a-InGaZnO₄ (cooling rate 270 K/ps), Ga atom (neighbours O at 1.87, 1.87 and 1.87 Å; H at 1.53 Å; nearest metal Zn at 3.02 Å; 1.53 Å from the defect) at an O vacancy holding one H (charge +1; as H on metal; the missing O was bonded to 1 In and 3 Zn; nearest metals Zn at 1.9 Å, Zn at 2.3 Å, In at 2.6 Å, Zn at 2.9 Å and Ga at 3.2 Å)
functional: r²SCAN
remark: such values missed their lab check; a learned potential made the glass; includes a lasting rearrangement of the glass
nuclear quadrupole coupling constant C_Q of ⁷¹Ga: -29.2 MHz
quadrupolar asymmetry parameter ηQ: 0.16